r2SCAN+rVV10 run on bare Ru(0001), MoCl5 adsorbed on a full inhibitor layer of ethanol (bound by EtOH → C2H5O* + ½ H2; 5.7 per nm²), less one molecule per cell,, 1.57 nm² cell (remark: the inhibitors move aside, over an unknown barrier) finished: minimum Cl(molecule)–Ru(surface) distance = 2.38 angstrom, minimum Mo(molecule)–Ru(surface) distance = 2.41 angstrom, Δz of the precursor's Mo from the undisturbed layer's top heavy atom, positive above it = -1.8 angstrom, net Bader charge of the adsorbed molecule = -1.22 e